Compound & Case & Theory & Remark & Result \\
\hline
protonolysis reaction Ta(NH$_{2}$)$_{3}$Br$_{2}$(g) + NH$_{3}$(g) → Ta(NH$_{2}$)$_{4}$Br(g) + HBr(g) & - & ωB97M-V//ωB97X-D3(BJ) & this method missed its lab check on transition metals' reaction enthalpies & 298 K reaction enthalpy 62.7 kJ/mol; molar Gibbs energy change on reaction at 100 °C and a pressure of 1 bar 62.0 kJ/mol; molar Gibbs energy change on reaction at 200 °C and a pressure of 1 bar 61.5 kJ/mol; molar Gibbs energy change on reaction at 300 °C and a pressure of 1 bar 60.9 kJ/mol; molar Gibbs energy change on reaction at 400 °C and a pressure of 1 bar 60.0 kJ/mol \\
the gas-phase protolysis Sc(OH)2Br + H2O → Sc(OH)3 + HBr & - & CCSD(T)//ωB97X-D3(BJ) & the same calculation in ωB97M-V missed its lab check on transition metals' reaction enthalpies; a structure keeps a stray imaginary mode & 298 K reaction enthalpy 50.3 kJ/mol \\
formation of RuH(CH$_{2}$CHCHCH$_{2}$)(GeH$_{3}$)(CO)$_{2}$ from Ru(CH$_{2}$CHCHCH$_{2}$)(CO)$_{2}$ and GeH$_{4}$ by gas-phase oxidative addition & - & PBE0-D3(BJ)//ωB97X-D3(BJ) & the same calculation in ωB97M-V missed its lab check on transition metals' reaction enthalpies; a species has a lower, rearranged form & 298 K reaction enthalpy -109.3 kJ/mol \\
gas-phase abstraction Rh(MeCp)(chd) + CH3 → Rh(cyclo[C(CH2)CHCHCHCH])(chd) + CH4 & chd: 1,3-cyclohexadiene & r²SCAN-D4//ωB97X-D3(BJ) & the same calculation in ωB97M-V missed its lab check on transition metals' reaction enthalpies & 298 K reaction enthalpy -60.1 kJ/mol \\
gas-phase abstraction Ir(cod)Cp + H → Ir(cyclo[CH2CH2CHCHCH2CHCHCH])Cp + H2 & cod: 1,5-cyclooctadiene & r²SCAN-D4//ωB97X-D3(BJ) & the same calculation in ωB97M-V missed its lab check on transition metals' reaction enthalpies & 298 K reaction enthalpy -68.3 kJ/mol \\
gas-phase ligand exchange Rh(C2H4)2(acac) + SiH2Cl2 → Rh(C2H4)2Cl + SiH2ClOC(CH3)(CHC(CH3)(O)) & acac: acetylacetonate & r²SCAN-D4//ωB97X-D3(BJ) & not checked against measurements & 298 K reaction enthalpy 76.2 kJ/mol \\
gas-phase reaction CH3CH2NH2 → C2H5 + NH2 & - & PBE0-D3(BJ) & not checked against measurements & ΔH_298K of reaction 346.0 kJ/mol; ΔS$_{rxn}$ (298 K, 1 bar) 178 J/(mol K) \\
vapor-phase conversion of NbHCl$_{4}$ and BH$_{3}$ into NbH$_{2}$Cl$_{3}$ and BH$_{2}$Cl by exchange of ligands & - & PBE0-D3(BJ)//ωB97X-D3(BJ) & not checked against measurements & 298 K reaction enthalpy 30.5 kJ/mol \\
Hf(CH$_{3}$O)$_{3}$(HCHO) + H$_{2}$O abstraction channel of the gas-phase Hf(CH$_{3}$O)$_{4}$ + OH reaction & - & r²SCAN-D4//ωB97X-D3(BJ) & the same calculation in ωB97M-V missed its lab check on transition metals' reaction enthalpies & 298 K reaction enthalpy -105.5 kJ/mol \\
gas-phase silylation reaction AlCl3 + Si2Cl6 → Al(SiCl3)Cl2 + SiCl4 & - & PW6B95-D3(BJ)//ωB97X-D3(BJ) & not checked against measurements & 298 K reaction enthalpy 53.7 kJ/mol \\
gas-phase insertion Ti(CH3)2Cp2 + SiCl2 → Ti(SiCl2CH3)(CH3)Cp2 & - & PW6B95-D3(BJ)//ωB97X-D3(BJ) & the same calculation in ωB97M-V missed its lab check on transition metals' reaction enthalpies & 298 K reaction enthalpy -245.7 kJ/mol \\
gas-phase abstraction pathway from Zn(C$_{2}$H$_{5}$)$_{2}$ + O to Zn(CH$_{3}$CH)(C$_{2}$H$_{5}$) + OH & - & PBE0-D3(BJ)//ωB97X-D3(BJ) & - & 298 K reaction enthalpy -39.4 kJ/mol \\
the gas-phase protolysis Ti(CH3)Cl3 + CH3OH → Ti(CH3O)Cl3 + CH4 & - & CCSD(T)//ωB97X-D3(BJ) & the same calculation in ωB97M-V missed its lab check on transition metals' reaction enthalpies & 298 K reaction enthalpy -176.3 kJ/mol \\
protonolysis reaction WO$_{2}$ClF(g) + HF(g) → WO$_{2}$F$_{2}$(g) + HCl(g) & - & r²SCAN-D4//ωB97X-D3(BJ) & the same calculation in ωB97M-V missed its lab check on transition metals' reaction enthalpies & 298 K reaction enthalpy -6.6 kJ/mol \\
vapor-phase conversion of Al(CH$_{3}$)$_{2}$Cl and BBr$_{3}$ into Al(CH$_{3}$)BrCl and BBr$_{2}$CH$_{3}$ by exchange of ligands & - & CCSD(T)//ωB97X-D3(BJ) & not checked against measurements & 298 K reaction enthalpy -106.5 kJ/mol \\
abstraction reaction TiI4 + GeH3 → TiI3 + GeH3I in the gas phase & - & PBE0-D3(BJ)//ωB97X-D3(BJ) & the same calculation in ωB97M-V missed its lab check on transition metals' reaction enthalpies & 298 K reaction enthalpy -57.4 kJ/mol \\
protonolysis reaction Ta(NH$_{2}$)$_{3}$Cl$_{2}$(g) + NH$_{3}$(g) → Ta(NH$_{2}$)$_{4}$Cl(g) + HCl(g) & - & ωB97M-V//ωB97X-D3(BJ) & this method missed its lab check on transition metals' reaction enthalpies & 298 K reaction enthalpy 68.1 kJ/mol; molar Gibbs energy change on reaction at 100 °C and a pressure of 1 bar 68.0 kJ/mol; molar Gibbs energy change on reaction at 200 °C and a pressure of 1 bar 67.8 kJ/mol; molar Gibbs energy change on reaction at 300 °C and a pressure of 1 bar 67.5 kJ/mol; molar Gibbs energy change on reaction at 400 °C and a pressure of 1 bar 67.1 kJ/mol \\
the gas-phase reaction Hf(CH3O)(MeCp)2(CH3) + cyclo[OSiH2OSiH2OSiH2] → Hf(OSiH2OSiH2OSiH2CH3)(CH3O)(MeCp)2 & second reactant: a molecular model of a siloxane ring of three Si; surface modeled: silica & ωB97M-V//ωB97X-D3(BJ) & not checked against measurements & 298 K reaction enthalpy -106.3 kJ/mol; molar Gibbs energy change on reaction at 100 °C and a pressure of 1 bar -42.2 kJ/mol; molar Gibbs energy change on reaction at 200 °C and a pressure of 1 bar -23.8 kJ/mol; molar Gibbs energy change on reaction at 300 °C and a pressure of 1 bar -5.5 kJ/mol; molar Gibbs energy change on reaction at 400 °C and a pressure of 1 bar 12.8 kJ/mol \\
vapor-phase conversion of AlHCl$_{2}$ and SiH$_{4}$ into AlH$_{2}$Cl and SiH$_{3}$Cl by exchange of ligands & - & ωB97M-V//ωB97X-D3(BJ) & not checked against measurements & 298 K reaction enthalpy 70.0 kJ/mol; molar Gibbs energy change on reaction at 100 °C and a pressure of 1 bar 65.9 kJ/mol; molar Gibbs energy change on reaction at 200 °C and a pressure of 1 bar 64.8 kJ/mol; molar Gibbs energy change on reaction at 300 °C and a pressure of 1 bar 63.6 kJ/mol; molar Gibbs energy change on reaction at 400 °C and a pressure of 1 bar 62.5 kJ/mol \\
gas-phase ligand-exchange reaction WBr5 + AlCl3 → WBr4Cl + AlBrCl2 & - & CCSD(T)//ωB97X-D3(BJ) & not checked against measurements; strong spin-orbit coupling is left out & 298 K reaction enthalpy 4.7 kJ/mol \\
gas-phase reaction MoCp2 + B(OH)(OSiH3)2 → MoH(OB(OSiH3)2)Cp2 & second reactant: a molecular model of boron's hydroxyl; surface modeled: silica & r²SCAN-D4//ωB97X-D3(BJ) & not checked against measurements & 298 K reaction enthalpy -122.0 kJ/mol \\
protonolysis reaction ZrCl$_{3}$I(g) + HI(g) → ZrCl$_{2}$I$_{2}$(g) + HCl(g) & - & PBE0-D3(BJ)//ωB97X-D3(BJ) & the same calculation in ωB97M-V missed its lab check on transition metals' reaction enthalpies & 298 K reaction enthalpy 10.1 kJ/mol \\
protonolysis reaction Ti(CH$_{3}$O)$_{2}$Br$_{2}$(g) + CH$_{3}$OH(g) → Ti(CH$_{3}$O)$_{3}$Br(g) + HBr(g) & - & r²SCAN-D4//ωB97X-D3(BJ) & the same calculation in ωB97M-V missed its lab check on transition metals' reaction enthalpies & 298 K reaction enthalpy 14.3 kJ/mol \\
gas-phase ligand exchange PtH2(MeCp)(CH3) + BH3 → PtH3(MeCp) + BH2CH3 & - & PW6B95-D3(BJ)//ωB97X-D3(BJ) & not checked against measurements & 298 K reaction enthalpy -78.6 kJ/mol \\